First-principles data

gaseous Ti(NMe2)(OH)2 (name: (dimethylamido)dihydroxotitanium) was studied in ωB97M-V without VV10//ωB97X-D3(BJ) (remark: not checked against measurements), where its isotropic static electronic polarizability equals 12.3 Å^3.